{"compound": "Be19B2C9", "space_group": "P63mc", "method": "r2SCAN meta-GGA", "mean linear thermal expansion coefficient at 300 K within the full quasi-harmonic approximation (r2SCAN) [ppm/°C]": 7.2, "fraction of the positive contribution to thermal expansion canceled by modes with negative Grüneisen parameters at 300 K (r2SCAN) [%]": 0.00}